First-principles data

the gas-phase ligand exchange Rh(hfac)(CO)2 + Al(CH3)2Cl → RhCl(CO)2 + Al(hfac)(CH3)2 (hfac: hexafluoroacetylacetonate) was studied in ωB97X-D3(BJ), where its reacting Rh-O bond length in reactant 1 equals 2.05 Å, its first-reactant Mayer bond order for the Rh–O bond that undergoes reaction equals 0.74, its Hirshfeld stockholder charge of the first reactant's rhodium atom equals 0.25 e, its length of the reacting Al–Cl bond in the second reactant equals 2.11 Å, its Mayer bond order of the second reactant's reacting aluminum–chlorine bond equals 1.14 and its Hirshfeld charge at the Al center of the second reactant equals 0.58 e.